Calculated properties

Au4 In2 Sb1 Sn1 in #25 by HSE06 (remark: doubtful: the cell and its end members may not have kept one structure) → energy of mixing from Au4In3Sb and Au4Sn3Sb in the Pmm2 structure 4.610 meV/atom